According to PET-OMAD-S (machine-learned potential), In3GaAs2Sb2 in P-4m2 (under biaxial strain of +0.75% in the (001) plane) has an elastic strain energy of 0.674 meV per atom and a mean biaxial stress (tension positive) of 0.481 GPa.
According to r²SCAN+rVV10, CdSn3O4 in P4mm has a CBM effective mass of 0.91 mₑ.
According to MACE-MPA-0 (machine-learned potential), α-tungsten disilicide (under biaxial strain of -1% in the (100) plane) has an elastic strain energy of 5.520 meV per atom and a mean biaxial stress (tension positive) of -6.596 GPa.
According to PBE, FeCoGeSi in P21 (under biaxial strain of +1% in the (001) plane) has a lattice parameter a of 4.590 Å, a cell length b of 4.590 Å, a lattice parameter c of 4.536 Å, a crystal density of 7.489 g cm⁻³, a nearest-neighbor distance averaged over all atoms of 2.333 Å and a shortest bond length from Si to its first coordination sphere of 2.312 Å.